DFT results

| Compound | Case | Functional | Remark | Result |
|---|---|---|---|---|
| Si–O bond cleavage in SiH(OSiH3)2–OSiH3 (HSQ cluster model) by H2O in aqueous solution | 3 further explicit waters, in pure water, associative path | LC-ωPBE-D3(BJ)/SMD//B3LYP-D4 | this method missed its lab check; the change with temperature is unreliable | log10 of the Eyring rate per bond in s⁻¹ (80 °C, in pure water) -1.4; log10 of the Eyring rate per bond in s⁻¹ (160 °C, in pure water) -0.5 |
| aqueous-phase scission of the aluminum–oxygen bond in AlF2(H2O)-OAl(OH)2(H2O) (a molecular model for Al2O3) by HCl | 3 further explicit waters, etchant at 1 mol/L, its parts already together, a path on which the metal first binds the new group | r2SCAN-D4/SMD//B3LYP-D4 | this method missed its lab check; the change with temperature is unreliable; the metal has fewer neighbors than in many solids, so may react far more easily than its film; the metal may hold too few waters; ωB97M-V's barriers on metals are below measured ones; forms with a further bridge, which can be much lower, were left out | log10 of the Eyring rate per bond in s⁻¹ (80 °C, 1 mol/L of preassociated etchant) 5.6 |
| the aqueous cleavage of the Si-O bond of Si(OSiH3)2(CH3)-OSiH3 (a cluster model of a low-k organosilicate) by H2SO4 | 3 further explicit waters, etchant at 1 mol/L, its parts already together, associative path | ωB97M-V/C-PCM//B3LYP-D4 | this method missed its lab check; the change with temperature is unreliable | log10 of the Eyring rate per bond in s⁻¹ (80 °C, 1 mol/L of preassociated etchant) -0.6; log10 of the Eyring rate per bond in s⁻¹ (160 °C, 1 mol/L of preassociated etchant) 0.0 |
| aqueous-phase scission of the germanium–silicon bond in GeH2(SiH3)-SiH3 (a molecular model for SiGe) by HF | 3 further explicit waters, etchant at 1 mol/L, direct path with no adduct | LC-ωPBE-D3(BJ)/SMD//B3LYP-D4 | this method missed its lab check; the change with temperature is unreliable; ωB97M-V's barriers for Ge and SiGe are far above those from measured etch rates | log10 of the Eyring rate per bond in s⁻¹ (80 °C, 1 mol/L of etchant) -15.0 |
| aqueous cleavage of the Si-O bond of Si(C3H7)(OH)2-OSiH3 (a cluster model of a low-k film or a silane's monolayer) by HF | 3 further explicit waters, etchant at 1 mol/L, associative path | PBE0-D3(BJ)/SMD//B3LYP-D4 | this method missed its lab check; the change with temperature is unreliable | log10 of the Eyring rate per bond in s⁻¹ (80 °C, 1 mol/L of etchant) 1.3 |
| aqueous-phase scission of the boron–nitrogen bond in B(OH)2-NHSiH3 (a molecular model for SiBN) by HF | 3 further explicit waters, etchant at 1 mol/L, associative path | r2SCAN-D4/SMD//B3LYP-D4 | this method missed its lab check; the change with temperature is unreliable | log10 of the Eyring rate per bond in s⁻¹ (80 °C, 1 mol/L of etchant) 1.7 |
| cleavage by aqueous HCl of the Sn–N bond in a Sn(OH)3-NHSn(OH)3 cluster modeling the oxidized surface of tin nitride | 3 further explicit waters, etchant at 1 mol/L, its parts already together, a path on which the metal first binds the new group | r2SCAN-D4/SMD//B3LYP-D4 | this method missed its lab check; the change with temperature is unreliable; the metal has fewer neighbors than in many solids, so may react far more easily than its film; the metal may hold too few waters; ωB97M-V's barriers on metals are below measured ones; forms with a further bridge, which can be much lower, were left out | log10 of the Eyring rate per bond in s⁻¹ (80 °C, 1 mol/L of preassociated etchant) 4.8 |
| aqueous-phase scission of the silicon–oxygen bond in Si(OSiH3)F2-OSiH3 (a molecular model for SiO2) by HF | 6 further explicit waters, etchant at 1 mol/L, associative path | ωB97M-V/C-PCM//B3LYP-D4 | this method missed its lab check; the change with temperature is unreliable | log10 of the Eyring rate per bond in s⁻¹ (80 °C, 1 mol/L of etchant) 1.9 |
| aqueous Si-N scission of Si(NH2)3-NHSiH3 (SiN cluster model) by 2 HF | 3 further explicit waters, etchant at 1 mol/L, its parts already together, associative path | LC-ωPBE-D3(BJ)/SMD//B3LYP-D4 | this method missed its lab check; the change with temperature is unreliable; probably overstates the barrier, as another protonated group would leave first; ωB97M-V's Si-N barriers are far below those from measured etch rates | log10 of the Eyring rate per bond in s⁻¹ (80 °C, 1 mol/L of preassociated etchant) 5.3 |
| the aqueous cleavage of the Si-O bond of Si(OH)3-OSiH3 (a cluster model of SiO2) by HF2⁻ | 2 further explicit waters, etchant at 1 mol/L, associative path | PBE0-D3(BJ)/SMD//B3LYP-D4 | this method missed its lab check; the change with temperature is unreliable | log10 of the Eyring rate per bond in s⁻¹ (80 °C, 1 mol/L of etchant) 4.4 |
| aqueous cleavage of the Si-O bond of Si(OH)2-O in the ring Si(OH)2O(Si(OH)2O)2 (a cluster model of strained SiO2) by OH⁻ | 3 further explicit waters, etchant at 1 mol/L, associative path | ωB97M-V/C-PCM//B3LYP-D4 | this method missed its lab check; the change with temperature is unreliable | log10 of the Eyring rate per bond in s⁻¹ (80 °C, 1 mol/L of etchant) 3.6 |
| the aqueous cleavage of the Si-N bond of Si(OH)3-N(CH3)2 (a cluster model of SiCN) by HF with H3O⁺ | 3 further explicit waters, etchant at 1 mol/L, its parts already together, associative path | r2SCAN-D4/SMD//B3LYP-D4 | this method missed its lab check; the change with temperature is unreliable; ωB97M-V's Si-N barriers are far below those from measured etch rates | log10 of the Eyring rate per bond in s⁻¹ (80 °C, 1 mol/L of preassociated etchant) 8.3 |
| nucleophilic cleavage of the Si–O bond of Si(OH)3–OHf(OH)3, a molecular model of hafnium silicate, by the F⁻ ion in water | 3 further explicit waters, etchant at 1 mol/L, associative path | ωB97M-V/C-PCM//B3LYP-D4 | this method missed its lab check; the change with temperature is unreliable; the metal has fewer neighbors than in many solids, so may react far more easily than its film; the metal may hold too few waters; forms with a further bridge, which can be much lower, were left out | log10 of the Eyring rate per bond in s⁻¹ (80 °C, 1 mol/L of etchant) 2.1 |
| aqueous cleavage of the Si-Si bond of SiH2(OH)-SiH2CH3 (a cluster model of carbon-doped silicon) by OH⁻ | 3 further explicit waters, etchant at 1 mol/L, associative path | PBE0-D3(BJ)/SMD//B3LYP-D4 | this method missed its lab check; the change with temperature is unreliable | log10 of the Eyring rate per bond in s⁻¹ (80 °C, 1 mol/L of etchant) 2.6 |
| aqueous reaction of water with the GaP model cluster Ga(OH)2(H2O)-PH2 that breaks the Ga–P bond | no further explicit waters, etchant at 1 mol/L, hydrolysis | ωB97M-V/C-PCM//B3LYP-D4 | this method missed its lab check; the change with temperature is unreliable; the metal has fewer neighbors than in many solids, so may react far more easily than its film; the metal may hold too few waters; ωB97M-V's barriers on metals are below measured ones | log10 of the Eyring rate per bond in s⁻¹ (80 °C, in pure water) -0.2; log10 of the Eyring rate per bond in s⁻¹ (160 °C, in pure water) 1.3 |
| SiH(GeH3)(OH)-GeH3 + CH3C(O)OOH reaction in water (Si-Ge bond oxidation, cluster model of SiGe) | 3 further explicit waters, etchant at 1 mol/L, multistep oxidation | r2SCAN-D4/SMD//B3LYP-D4 | this method missed its lab check; the change with temperature is unreliable; ωB97M-V's barriers for Ge and SiGe are far above those from measured etch rates | log10 of the Eyring rate per bond in s⁻¹ (80 °C, 1 mol/L of etchant) 2.6 |
| Si–O bond cleavage in SiH2(OH)–OSiH3 (HSQ cluster model) by H2O in aqueous solution | 3 further explicit waters, in pure water, associative path | r2SCAN-D4/SMD//B3LYP-D4 | this method missed its lab check; the change with temperature is unreliable | log10 of the Eyring rate per bond in s⁻¹ (80 °C, in pure water) 1.0; log10 of the Eyring rate per bond in s⁻¹ (160 °C, in pure water) 1.5 |
| the aqueous cleavage of the Si-Si bond of Si(SiH3)(CH3)(OH)-SiH3 (a cluster model of silicon with carbon) by F⁻ | 3 further explicit waters, etchant at 1 mol/L, associative path | LC-ωPBE-D3(BJ)/SMD//B3LYP-D4 | this method missed its lab check; the change with temperature is unreliable | log10 of the Eyring rate per bond in s⁻¹ (80 °C, 1 mol/L of etchant) -1.0 |
| HF attack on the germanium model cluster Ge(GeH3)F2-GeH3 with Ge–Ge bond rupture in aqueous solution | 3 further explicit waters, etchant at 1 mol/L, direct path with no adduct | ωB97M-V/C-PCM//B3LYP-D4 | this method missed its lab check; the change with temperature is unreliable; ωB97M-V's barriers for Ge and SiGe are far above those from measured etch rates | log10 of the Eyring rate per bond in s⁻¹ (80 °C, 1 mol/L of etchant) -13.3 |
| Si-Si scission by OH⁻(aq) (Si model cluster: Si(OH)3-SiH3) | 2 further explicit waters, etchant at 1 mol/L, associative path | PBE0-D3(BJ)/SMD//B3LYP-D4 | this method missed its lab check; the change with temperature is unreliable | log10 of the Eyring rate per bond in s⁻¹ (80 °C, 1 mol/L of etchant) 4.9 |
| the aqueous cleavage of the Ge-Ge bond of GeH(GeH3)(OH)-GeH3 (a cluster model of germanium) by HF | 3 further explicit waters, etchant at 1 mol/L, direct path with no adduct | LC-ωPBE-D3(BJ)/SMD//B3LYP-D4 | this method missed its lab check; the change with temperature is unreliable; ωB97M-V's barriers for Ge and SiGe are far above those from measured etch rates | log10 of the Eyring rate per bond in s⁻¹ (80 °C, 1 mol/L of etchant) -10.5 |
| the aqueous cleavage of the Si-O bond of Si(OH)3-OSi(OH)3 (a cluster model of SiO2) by F⁻ with NH4⁺ | 3 further explicit waters, etchant at 1 mol/L, its parts already together, associative path | r2SCAN-D4/SMD//B3LYP-D4 | this method missed its lab check; the change with temperature is unreliable | log10 of the Eyring rate per bond in s⁻¹ (80 °C, 1 mol/L of preassociated etchant) 4.9 |
| aqueous-phase reaction of F⁻ with SiH2F-SiH3 (Si cluster model) that breaks the Si-Si bond | 3 further explicit waters, etchant at 1 mol/L, associative path | LC-ωPBE-D3(BJ)/SMD//B3LYP-D4 | this method missed its lab check; the change with temperature is unreliable; rough, as its top isn't a saddle | log10 of the Eyring rate per bond in s⁻¹ (80 °C, 1 mol/L of etchant) -1.7 |
| combined attack of HF and H3O⁺ on a GaF2(H2O)-OGa(OH)2(H2O) cluster representing Ga2O3 with Ga–O bond rupture in aqueous medium | 3 further explicit waters, etchant at 1 mol/L, its parts already together, a path on which the metal first binds the new group | PBE0-D3(BJ)/SMD//B3LYP-D4 | this method missed its lab check; the change with temperature is unreliable; the metal has fewer neighbors than in many solids, so may react far more easily than its film; the metal may hold too few waters; ωB97M-V's barriers on metals are below measured ones; forms with a further bridge, which can be much lower, were left out | log10 of the Eyring rate per bond in s⁻¹ (80 °C, 1 mol/L of preassociated etchant) 7.7 |